HSE06 ΔSCF on r2SCAN+rVV10 geometries run on bare zinc-blende ZnS(110), surface Zn atom (bonded to 3 S, and to O of the adsorbate; 0.3 Å below the adsorbate-free surface's top heavy atom; one of 2 alike) beside intact adsorbed MoO2Cl2, at a coverage of 0.82/nm² (remark: its lab check passed, but had no case like this) finished: Zn 2p3/2 CLS relative to the substrate component = -0.13 eV
HSE06 ΔSCF on r2SCAN+rVV10 geometries run on hydroxylated wurtzite ZnO(0001) (5.6 bridging OH/nm²), Zn atom (in HOZn; bonded to O, and to 2 O of the surface) of the adsorbed product of the step O-ZnMe* + H2O → O-Zn(OH)* + CH4 (earlier: ZnMe2 binds at O-H and loses Me as CH4), at a coverage of 0.92/nm² (remark: not checked against measurements; the slab has an unscreened polarization field; the product may have lower forms) finished: core-level Zn 2p3/2 binding-energy shift (relative to Zn bonded to 2 C in gaseous ZnMe2) = -3.41 eV